Calculated properties

Task: estimate the HSE06 result for C on Si's site next to Zn on Si's site in diamond cubic Si (Fd-3m) (net spin 2 μB at charge 0 and 1 μB at charge -1) (remark: the spin is unsure; such values missed their lab check).
Answer: PL FWHM (0 K, electron capture, initial charge 0) 0.15 eV and luminescence band width at 0 K for capture of a hole by the defect with charge -1 0.13 eV

Task: estimate the DD-r²SCAN result for the v_Hf defect in o-HfO2 (#29) (net magnetization 1 μB (q = -1), 0 μB (q = -2)) (remark: such values missed their lab check).
Answer: PL FWHM (0 K, electron capture, initial charge -1) 0.62 eV and luminescence band width at 0 K for capture of a hole by the defect with charge -2 0.54 eV

Q: What does HISS give for the Ir_In defect in InP (net magnetization 2 μB (q = 0), 3 μB (q = -1)) (remark: the spin is unsure; such values missed their lab check)?
A: The PL FWHM (0 K, electron capture, initial charge 0) is 0.15 eV and the luminescence band width at 0 K for capture of a hole by the defect with charge -1 is 0.15 eV.

Q: What does DD-r²SCAN give for the Ir_Si defect in beta-Si3N4 (#176) (net magnetization 0 μB (q = -3), 1 μB (q = -4)) (remark: a lower electronic state was found; an unsure charge correction; such values missed their lab check)?
A: The PL FWHM (0 K, electron capture, initial charge -3) is 0.48 eV and the luminescence band width at 0 K for capture of a hole by the defect with charge -4 is 0.49 eV.